*Nb(CH3)3Cl → *Nb(CH3)3 + *Cl on NbSi2(10-12) (Si-terminated) | harmonic transition-state theory on optB88-vdW//rev-vdW-DF2 (remark: the same calculation in rev-vdW-DF2 missed its lab check on barriers; the barrier may be far too high, as the path may not begin at the reactant's lowest pose) | lg(k_fwd/s⁻¹) at 200 °C 9.1 | lg(k_fwd/s⁻¹) at 300 °C 9.7 | lg(k_fwd/s⁻¹) at 400 °C 10.1
alpha-Al2O3, Mn at the Al position (MnAl), defect charge -1, spin magnetic moment 5 μB | r2SCAN meta-GGA | Mn-O bond length (3 nearest O atoms) 1.98 Å | Mn–O bond-stretching stiffness for each of the 3 O atoms closest to Mn 8.9 eV/Å² | 4th to 6th shortest Mn–O interatomic distance 2.21 Å | Mn–O stretching force constant for the 4th to 6th nearest O atoms 2.3 eV/Å²
a-SiBCN (8 at.% H, Si28B24N54C8H10 supercell), reaction B-N + H2O → B-OH + H-N of one molecule with one B-N bond, at one 1.51 Å bond picked as typical, with the attacked B bonded to 2 N and 1 C, and the leaving N to 1 B and 2 Si at angles of 124° and 140° to the bond, before the molecule comes | r2SCAN+rVV10 (remark: the glass is a bond-switching model) | Bader atomic charge Q of the attacked boron centre 2.16 e | q_Bader(leaving N) -2.26 e
polycrystalline C11b MoSi2 interconnect line with no liner, aspect ratio 2, 295 K, diffuse walls, grain length = line width | r2SCAN + a Boltzmann-Landauer line model (remark: not checked against measurements; some of the line model's inputs missed their lab checks; the grain boundaries' resistance may depend on the cell; the grain boundaries' resistance may not be converged) | resistivity added by grain-boundary scattering (10 nm wide trench) 305 μΩ cm | resistivity added by grain-boundary scattering (20 nm wide trench) 152 μΩ cm
non-crystalline In-Zn oxide of metal composition In:Zn = 5:1, Zn atom (bonded to 4 O at 1.88 to 2.38 Å), defect-free quenched configuration #1 | r2SCAN with semicore states (remark: such values missed their lab check; a learned potential made the glass) | zinc-67 quadrupolar coupling C_Q 41.5 MHz
amorphous Ta2O5 with 4.7 OH per nm², reaction O-H* + HfCpCl3 → O-Hf(C5H5)Cl2* + HCl (HfCpCl3 = trichloro(cyclopentadienyl)hafnium), 1.27 nm² cell | r2SCAN+rVV10 (remark: one patch of a glass that a learned potential made; other bonds change too; the slab has a lower form) | dTS(H–Cl) of the bond formed in the reaction 1.48 Å | dTS(Hf–O) of the bond formed in the reaction 1.96 Å | dTS(O–H) of the bond cleaved in the reaction 1.32 Å | dTS(Hf–Cl) of the bond cleaved in the reaction 3.50 Å | minimum possible magnitude of the transition state's imaginary frequency 360 1/cm | ZPE correction to ETS (reference: separated reactants) -0.11 eV
a Si dangling bond (backed by three Si) with B in place of the Si near the interface of HfO2 on Si(001), 0.6 Å into the Si from interface 1, the upper (001) face of Si against HfO2 | TASK (remark: one site in one model; one charge is only metastable; the same calculation in HSE06 missed its lab check) | thermodynamic transition level ε(-1/-2) relative to the Si valence band maximum 1.55 eV
gas-phase ion-pair dissociation e⁻ + NFCl → NF⁺ + Cl⁻ + e⁻ | ωB97M-V//ωB97X-D3(BJ) (remark: not checked against measurements) | Eth (thermochemical, 0 K) 10.66 eV
gas-phase dissociative ionization e⁻ + SiMe3(OH) → SiMe3 + OH⁺ + 2 e⁻ | CCSD(T)//ωB97X-D3(BJ) (remark: not checked against measurements) | Eth (thermochemical, 0 K) 18.55 eV
fluorinated bixbyite Y2O3(111), with 3.1 F per nm², reaction Y(hfac)* + 2 F* → Y vacancy + YF2(hfac)(g) at a top Y atom (originally bonded to 3 O and 3 F), 1.94 nm² cell | RPBE//r2SCAN+rVV10 (remark: not checked against measurements; a state may be metastable) | desorption energy of the etching product 4.16 eV
Al–F bond cleavage in AlF2(H2O)3-F by HF in aqueous solution, pathway with the entering group first bound to the metal, at 1 M etchant with 3 more explicit waters | ωB97M-V/SMD//B3LYP-D4 (remark: this method missed its lab check) | electronic energy of the reactant complex relative to the isolated reactants -63.7 kJ mol⁻¹ | relative electronic energy of TS1 (Al–F formation and H transfer, separated reactants set to zero) -32.1 kJ mol⁻¹ | relative electronic energy of the intermediate with the bond uncleaved and a new ligand other than water at the metal center (separated reactants = 0) -67.1 kJ mol⁻¹ | electronic energy ΔEel of the second TS (H transfer with rupture of the Al–F bond) referenced to the infinitely separated reactants -31.2 kJ mol⁻¹ | electronic energy change from the isolated reactants to the product complex -52.0 kJ mol⁻¹
clean Cu(111) vs. SiOCH modelled as methylated a-SiO2 with 2.8 Si-CH3/nm² and 1.4 OH/nm², initial uptake of bis(ethylcyclopentadienyl)ruthenium after the inhibitor 2,2,6,6-tetramethyl-3,5-heptanedione (enol) (100 Pa; a full layer wherever it stays), precursor supplied at 10 Pa | transition-state theory on optB88-vdW//r2SCAN+rVV10 (no better than guessing on published processes) (remark: r2SCAN+rVV10 missed its lab check on sticking probabilities; first steps on ideal surfaces, not a film's selectivity; one patch of a glass that a learned potential made; the slab may have a lower form; this approach missed its lab check on selectivity; uptake on Cu(111) may be too high; uptake on SiOCH may be too high) | log10 of the uptake rate ratio of Cu(111) to SiOCH at 250 °C 4.4
CO* → C* + O* on Ru(0001) | rev-vdW-DF2 (remark: this method missed its lab check) | reaction barrier measured from the adsorbed reactant 2.03 eV | saddle-point energy with respect to the gaseous reactant 0.00 eV
solid Zn(C7H9N)2(C2H3OS)2 (C7H9N has SMILES Cc1cncc(C)c1, C2H3OS has SMILES CC(=O)[S-]), molecular crystal, space group P-1, 2 formula units per primitive cell | rev-vdW-DF2 | density 1.453 g/cc
pair of neutral Sc and Cu atoms in vacuum, lowest state identified, atoms colliding head-on, vs. initial relative kinetic energy | scalar-relativistic PBE0 (remark: not checked against measurements) | r_min(E = 1 eV) 1.812 Å | r_min(E = 3 eV) 1.661 Å | r_min(E = 10 eV) 1.418 Å | r_min(E = 30 eV) 1.186 Å | r_min(E = 100 eV) 0.930 Å | r_min(E = 300 eV) 0.708 Å
F-covered Mo5Si3(110) surface with Si termination (atomic F adlayer), slab area 1.01 × 10⁻¹⁴ cm² per cell | harmonic free energies on rev-vdW-DF2 (remark: not checked against measurements; rough, and ignores reactions; a lower bound, as no denser layer was counted) | coverage in equilibrium with 10 Pa of F2 at 200 °C 17.9 per nm² | coverage in equilibrium with 10 Pa of F2 at 300 °C 17.9 per nm² | coverage in equilibrium with 10 Pa of F2 at 400 °C 17.9 per nm²